Simulation summary

When chalcopyrite ZnSnAs2 (space group I-42d) is calculated with MACE-MPA-0 (machine-learned potential), the ΔEf is -0.2 eV/atom. In the lab, ZnSnAs2 (I-42d) shows a formation enthalpy of -58.6 kJ/mol.
When PtCo8Rh2 (space group C2/m) is calculated with HSE (remark: doubtful: the run may have ended in a false, metastable or unconverged electronic or spin state), the density of states within about 0.4 eV of the Fermi energy is 0.371 states/eV per atom, the spin polarization around the Fermi energy is -43.01 % and the largest local magnetic moment (spin contribution) is 2.233 μB.
When the CaKBrI2 (010) surface (space group P21/m) (9.2-Å-thick slab) is calculated with r2SCAN+D3(BJ) (remark: doubtful: it includes the strain energy of another functional's geometry), the E_surf is 0.3 J/m^2.
We ran HSEsol on the Ni2Sr2As2N (010) surface (space group C2/m) (4.0-Å-thick slab) and found that its density of states within about 0.2 eV of the Fermi energy is 0.301 states/eV per atom.
When CuCs2Fr2Br3 (space group Cmmm) is calculated with r²SCAN, the θD from elastic constants is 96.38 K.
We ran r2SCAN+rVV10 on P replacing S (site 4 of 4) in VWTa2S8 (space group P-6m2) (on 1 of 24 sublattice sites) (remark: doubtful) and found that its spin polarization around the Fermi energy is -15.11 % and its total spin moment ms of the cell is 6.547 μB.
We ran GGA-PBEsol on a neutral missing N atom (next to 3 Hf and 3 In) in Hf2InSc2N5 (space group C2/m) (30-atom simulation cell) and found that its average outward relaxation of the first-neighbor shell around the defect is -0.001 angstrom and its largest atomic shift in the host crystal is 0.371 angstrom.
We ran LDA on B2 AlDy and found that its density of states within about 0.2 eV of the Fermi energy is 4.170 states/eV per atom, its ⟨vF⟩ is 0.749 10⁵ m/s, its spin polarization around the Fermi energy is -89.37 % and its largest local magnetic moment (spin contribution) is 5.151 μB.
We ran PBEsol+D3(BJ) on the (001) surface of KCl3 (space group P-1) (22.8 Å film) (remark: doubtful: it includes the strain energy of another functional's geometry) and found that its E_surf is 0.1 J/m^2.
When Y replacing Mg in B8 MgTe (on 1 of 18 sublattice sites) is calculated with HSE06+SOC (remark: doubtful), the total spin moment ms of the cell is 1.002 μB and the largest local magnetic moment (spin contribution) is 0.027 μB.
When YPt2Ga (space group P63/mmc) is calculated with GGA-PBEsol, the lowest Γ-point phonon frequency excluding acoustic modes (imaginary reported as negative) is 63.17 cm⁻¹.
We ran mBEEF on NaLa2FeO6 (space group R-3) and found that its largest local magnetic moment (spin contribution) is 2.482 μB.